First-principles data

- hexagonal La₂O₃, vacant La site, charge -2, spin 1/2, about Cs symmetry, nucleus: La with 7 O at 2.31 to 2.79 Å, 2.73 Å from the atom with the most spin, mean of 2 alike: HSE06 (remark: this charge is never the stable one; the state is in doubt; the isotropic part lacks core polarization) smallest-magnitude principal value of the HFC tensor A(¹³⁹La) 4.99 MHz, ¹³⁹La A-tensor principal component (intermediate in magnitude) -12.9 MHz, eigenvalue of the ¹³⁹La hyperfine interaction tensor with the largest absolute value -13.0 MHz
- α-Al₂O₃, La-on-Al substitution, charge +1, spin 1/2, about C1 symmetry, nucleus: La with 10 O at 2.14 to 3.05 Å, part of the defect, 4.12 Å from the atom with the most spin: HSE06 (remark: the isotropic part lacks core polarization) smallest-magnitude principal value of the HFC tensor A(¹³⁹La) -8.71 MHz, ¹³⁹La A-tensor principal component (intermediate in magnitude) -9.28 MHz, eigenvalue of the ¹³⁹La hyperfine interaction tensor with the largest absolute value 146 MHz
- baddeleyite (ZrO₂), La-on-Zr substitution, charge 0, spin 1/2, about C1 symmetry, nucleus: La with 7 O at 2.25 to 2.44 Å, part of the defect, 2.37 Å from the atom with the most spin: HSE06 (remark: a lower, rearranged state exists; the isotropic part lacks core polarization) smallest-magnitude principal value of the HFC tensor A(¹³⁹La) 83.6 MHz, ¹³⁹La A-tensor principal component (intermediate in magnitude) 84.2 MHz, eigenvalue of the ¹³⁹La hyperfine interaction tensor with the largest absolute value 201 MHz